DFT results

Formula, Case, Functional, Remark, Transition level above valence band of amorphous InGaZn4O7 (+3/+2) [eV], Transition level above valence band of amorphous InGaZn4O7 (+3/+1) [eV]
defect complex of an oxygen vacancy and an added hydrogen atom near the a-HfO₂/a-InGaZn₄O₇ heterointerface, "d_int = 1.8 Å (in a-HfO₂, from interface #1)", TASK, one site in one model; one charge is only metastable; the passivant doesn't stay bonded at the defect; includes a wider rearrangement of the stack; the same calculation in HSE06 missed its lab check, 4.60, 2.55